First-principles data

Calculations on barium tungstate (001) (scheelite type) with a CuPd (110) overlayer with r2SCAN+rVV10 with HSE06 band edges yield an electron barrier of 2.41 eV. With r2SCAN+rVV10, we obtain for NiAl(110) on CaTiO3(001) (orthorhombic perovskite structure) a spacing of 2.41 Å. With r2SCAN+rVV10, we obtain for the copper (110)/Ta₃I₇ (001) interface a shortest distance across of 2.52 Å and an interface dipole of -0.315 eV. With a dielectric-dependent hybrid + spin-orbit coupling, we obtain for strontium titanate/strontium germanate (substrate: LSAT(001)) (remark: this method failed a lab check: barrier for electrons) an electron barrier from the first layer into the second of -1.30 eV.